Simulation summary

Crystal & Symmetry & Case & Theory & Remark & Result \\
\hline
RuF5 adsorbed on Al-terminated RuAl(100) precovered with 11.2 F per nm² & - & 1.07 nm² cell & optB88-vdW//rev-vdW-DF2 & the same calculation in rev-vdW-DF2 missed its lab check on clean surfaces; the surface itself rearranges; the layer rearranges into a higher form than its reference, and a lower one may exist; it may split as it lands & change in adsorption energy relative to the clean surface (positive = weaker binding) 3.69 eV \\
OH-terminated α-cristobalite SiO2(101) with 4.9 single Si-OH groups per nm² & - & band of the O-H stretch of weakly hydrogen-bonded OH bonded to Si (2 modes per cell) at the reacting site before the step O-SiMe3* + [AlMe2(OiPr)]2 → O-Al2Me3(OiPr)2* + SiMe4 (earlier: SiMe3(NMe2) binds at O-H and loses NMe2 as HNMe2), simulation cell of 1.6 nm² & r2SCAN+rVV10 & - & mean internuclear distance r of the bonds taking part in the stretch 0.965 Å; bond-projected interatomic force constant in Cartesian coordinates 48.6 eV/Å²; H···O H-bond distance 2.42 Å \\
monoclinic HfO2 & P21/c & Mg on Hf's site next to Ti on Hf's site, charge -1, spin 1/2, about C1 symmetry, nucleus: Hf with 7 O at 2.03 to 2.23 Å, 2.17 Å from the atom with the most spin & r2SCAN on HSE06 geometries & this charge is never the stable one & integrated spin magnetization in the atom's Voronoi volume -0.012 electrons \\
amorphous Ga2O3 & - & O atom (bonded to 3 Ga; 3.89 Å from the defect) at an O vacancy (charge +2; the missing O was bonded to 3 Ga; nearest metals Ga at 1.9 Å, Ga at 2.4 Å, Ga at 2.7 Å, Ga at 3.0 Å and Ga at 3.2 Å) & HSE06 on r2SCAN geometries & such values missed their lab check; a learned potential made the glass & ¹⁷O quadrupolar coupling constant C_Q 6.28 MHz \\
a parallel bilayer of GaSe-type AlS on PtS2 with its upper layer shifted 7/12 of the cell's long diagonal from AbC CaaC stacking & - & sites lettered from the bottom, anions in capitals, strained to a common lattice, AbC AbbA is at 1/3 & r2SCAN+rVV10 & not checked against measurements & energy relative to AbC AbbA stacking 7.47 meV per unit cell; vertical separation between the closest atomic planes of neighboring layers 3.206 Å; potential step ΔV (upper minus lower vacuum) 126.1 mV \\
SiHMe3 adsorbed on bare β-Si3N4(0001) & - & adsorbed as the whole molecule, 0.67 per square nanometre & rev-vdW-DF2//r2SCAN+rVV10 & not checked against measurements; the surface is metastable, as it has a lower form; at best metastable, as a reacted form is lower in r2SCAN+rVV10 & adsorption energy, negative when adsorption is favourable -1.37 eV \\
Si(100)-(2×1), with one NH2 and one H on each dimer, and every NH2 on the same side of the row & - & reaction N-H* + SiH3(NiPr2) → N-SiH3* + HNiPr2 (first ligand exchange), 1.18 nm² cell & HSE06-D3(BJ)//r2SCAN+rVV10 & not checked against measurements & pre-reaction adsorption energy (negative = energetically favorable) -0.50 eV; energy of the separated products relative to the separated reactants -0.37 eV; E(separated products) − E(separated reactants) at the best site found -0.44 eV; E(adsorbed products before desorption) − E(separated reactants) -0.96 eV; ΔE_des (gaseous product) 0.60 eV \\
reaction Mo(CH2CHCH2)Cp(CO)2* → MoCp(CO)2* + CH2CHCH2* on Mo(110) precovered with 4.6 NH per nm² & - & A = 1.75 nm² & harmonic transition-state theory on optB88-vdW//rev-vdW-DF2 & the same calculation in rev-vdW-DF2 missed its lab check on clean surfaces' barriers; the barrier may be too high, as the path starts above the reactants' lowest state; the saddle has no imaginary mode on a rigid slab; may be too fast, as any rise to the separated fragments isn't counted & log10 k_fwd (s⁻¹) at 200 °C 7.6; log10 k_fwd (s⁻¹) at 300 °C 8.4; log10 k_fwd (s⁻¹) at 400 °C 9.0; log10(reaction probability per collision from the gas) at 300 °C, site blocking by the layer ignored 0.0 \\
4H-silicon carbide & - & arsenic-on-silicon substitution adjacent to a vanadium-on-silicon substitution, 4H polytype, charge 0, spin 1, on the hexagonal site of Si and the quasi-cubic site of Si, about Cs symmetry, nucleus: Si with 4 C at 1.84 to 1.90 Å, 3.09 Å from the atom with the most spin, mean of 2 alike & PBEsol on HSE06 geometries & - & integrated spin magnetization in the atom's Voronoi volume 0.013 electrons \\
formation of CoH(SiH2Cl)Cl(PF3)3 from CoH(PF3)3 and SiH2Cl2 by gas-phase oxidative addition & - & - & ωB97M-V//ωB97X-D3(BJ) & - & Eckart transmission coefficient for the highest-energy transition state at 100 °C 1; Eckart transmission coefficient for the highest-energy transition state at 200 °C 1; Eckart transmission coefficient for the highest-energy transition state at 300 °C 1; Eckart transmission coefficient for the highest-energy transition state at 400 °C 1 \\
shorted metal-ferroelectric-metal structure of Pca2_1 Hf0.5Zr0.5O2(001) with Ti-terminated TiN(111) as top and bottom electrodes & - & 8 cation planes thick, ordered alloy, rock-salt TiN strained to fit the film, single domain, polarization counted from cubic fluorite, with Ga in place of all the outermost cations and 1/2 O removed for each outermost cation at its top interface & LDA on r2SCAN+rVV10 geometries & not checked against measurements; an interface reacted & ΦBn(P↑) − ΦBn(P↓), averaged over both interfaces 0.00 eV; energy of the up-polarized state relative to the down-polarized state -0.74 J/m^2 \\
MgO & Fm-3m & Tc on Mg's site, charge +3, spin 1, about D4h symmetry, nucleus: O with 1 Tc at 1.93 Å and 5 Mg at 2.18 to 2.36 Å, 1.93 Å from the atom with the most spin, mean of 4 alike & r2SCAN on HSE06 geometries & in a test radical the isotropic part was over 25% off the all-electron value & ¹⁷O isotropic hyperfine coupling constant -3.68 MHz; axial component of the ¹⁷O hyperfine tensor, (A∥ − A_iso)/2 -6.46 MHz \\
perovskite modification of GdScO3 & - & (111) epilayer, in-plane strain -2%, space group P21/c, pseudocubic a ≤ b ≤ c, monodomain, strain clamped, T = 0 K & r2SCAN+rVV10 with PBEsol's Born charges and ε∞ & not checked against measurements & minimum eigenvalue of the total (electronic + ionic) dielectric tensor 20.6; principal static dielectric constant ε2 (ε1 ≤ ε2 ≤ ε3) 25.1; largest principal static dielectric constant 26.4 \\
the second transition state in the aqueous cleavage of the Si-C bond of Si(OH)3-CH2Si(OH)3 (a cluster model of SiC or SiCO) by F⁻ & - & 3 further explicit waters, etchant at 1 mol/L, associative path; at this point: Si-C breaks and H transfer & B3LYP-D4/C-PCM & - & Si-C bond distance (bond to the leaving group) 2.849 Å; magnitude of the imaginary frequency ν‡ 251 1/cm \\
amorphous In-Ga-Zn-O (In:Ga:Zn = 2:3:1) & - & In atom (bonded to 5 O; 3.21 Å from the defect) at interstitial H (charge -1; as a hydroxyl; nearest metals Ga at 2.3 Å, Ga at 2.3 Å, Ga at 2.7 Å, In at 2.8 Å and In at 2.9 Å) & r2SCAN meta-GGA & such values missed their lab check, which had only other elements; a learned potential made the glass; metals trap two of the electrons, and in HSE06 such forms are almost never as stable as charge +1 & ¹¹⁵In quadrupole coupling C_Q (eQV_zz/h) 250 MHz; EFG asymmetry parameter η 0.34 \\
a-In-Zn-O (cation ratio In:Zn = 1:3) & - & O atom (bonded to 2 In and 1 Zn; to 2 In and 2 Zn without the defect; 2.19 Å from the defect) at an O vacancy (charge +2; the missing O was bonded to 2 In and 2 Zn; nearest metals In at 2.4 Å, In at 2.5 Å, Zn at 2.5 Å, Zn at 2.9 Å and Zn at 2.9 Å) & LAK on r2SCAN geometries & such values missed their lab check; a learned potential made the glass & ¹⁷O quadrupolar coupling constant C_Q 4.41 MHz \\
otherwise clean (11-20)-oriented InN surface & - & reaction CH3* + H* → CH4(g) (recombinative desorption) at two bonded surface atoms (In-CH3 and N-H), surface supercell of 1.40 nm² & rev-vdW-DF2//r2SCAN+rVV10 & not checked against measurements; the surface rearranged as it relaxed & reaction energy to the separated products 0.90 eV; reaction energy to the adsorbed products, before desorption 0.71 eV; energy required to desorb the gaseous product 0.20 eV \\
diffusion of the pair of substitutional P and a vacancy on Rh sites along the Σ3 (112)[1-10] symmetric tilt grain boundary in CsCl-type RhAl & - & - & RPBE & not checked against measurements & defect segregation energy with respect to bulk RhAl (negative = bound) -1.54 eV \\
diamond(100)-(2×1) with 1 F per dimer carbon (2 per dimer) & - & etch step (*C)2(*CF)CF + HF(g) → (*C)(*CF)CF2 + *CH (HF breaking the C-C back bond), in-plane cell area of 1.01 nm² & r2SCAN+rVV10 & - & C-F distance at the transition state (a bond that the reaction forms) 1.85 Å; C-H distance at the transition state (a bond that the reaction forms) 1.28 Å; scissile F–H bond length in the transition structure 1.15 Å; TS bond distance of the C–C bond cleaved in the reaction 2.23 Å; transition-state imaginary frequency ν‡ (lower limit) 1258 1/cm \\
amorphous In-Ga-Zn oxide (In:Ga:Zn = 3:2:1) & - & Zn atom (neighbours O at 1.94, 1.96 and 2.04 Å; nearest metal Ga at 2.55 Å; 1.87 Å from the defect) at an O vacancy holding one H (charge 0; as H on metal; the missing O was bonded to 1 In, 1 Ga and 2 Zn; nearest metals Zn at 1.9 Å, Ga at 1.9 Å, Zn at 2.4 Å, In at 2.4 Å and Ga at 2.6 Å) & HSE06 on r2SCAN geometries & not checked against measurements; a learned potential made the glass; the isotropic part lacks core polarization; this form is never the stable one in HSE06 & isotropic part of the ⁶⁷Zn hyperfine interaction 195 MHz; principal ⁶⁷Zn HFCC (smallest in magnitude) 180 MHz; intermediate-magnitude ⁶⁷Zn A-tensor principal component 186 MHz; ⁶⁷Zn hyperfine principal value (largest in magnitude) 220 MHz \\
the reaction SiH3N(CH3)2* → SiH2N(CH3)2* + H* on Si-terminated tetragonal WSi2(112) precovered with 8.0 Cl per nm² & - & 1.24 nm² cell & rev-vdW-DF2 & this method missed its lab check on clean surfaces' barriers; the surface itself rearranges; the layer has a lower arrangement that the search missed; may include a further rebuilding of the surface & ETS − EIS, with the adsorbed reactant as initial state 1.51 eV \\
a-Ga-Zn-O (cation ratio Ga:Zn = 1:5) & - & Zn atom (bonded to 4 O; 3.54 Å from the defect) at interstitial H (charge -1; as H on metal; nearest metals Zn at 1.7 Å, Zn at 1.7 Å, Zn at 2.2 Å, Zn at 2.8 Å and Zn at 3.4 Å) & HSE06 on r2SCAN geometries & such values missed their lab check; a learned potential made the glass; usually not the lowest form at this charge & nuclear quadrupole coupling constant C_Q of ⁶⁷Zn 16.5 MHz \\
HO2⁻ (O-O intact) cleavage of the Ti-N bond of TiF3-NH2 in aqueous solution, a cluster model of the oxidised surface of Ti nitride & - & with 3 more explicit water molecules and 1 mol dm⁻³ etchant, entering group attaches to the metal first, not the most favourable route found & LC-ωPBE-D3(BJ)/SMD//B3LYP-D4 & this method missed its lab check; the metal has fewer neighbors than in many solids, so may react far more easily than its film; the metal may hold too few waters; ωB97M-V's barriers on metals are below measured ones & free energy of activation ΔG_act (25 °C, max. rise from reactants or any prior minimum) 44.6 kJ mol⁻¹ \\
a Si dangling bond (backed by three N) near the interface of Si3N4 on GaN(1-100) & - & 5.0 Å into the amorphous Si3N4 from interface 2, Fermi level at the VBM of GaN, against H2 molecules & HISS & one site in one model; not checked against measurements & ΔEf (q = +1) from the H-terminated site -2.26 eV; ΔEf (q = 0) from the H-terminated site 1.61 eV; ΔEf (q = -1) from the H-terminated site 5.43 eV \\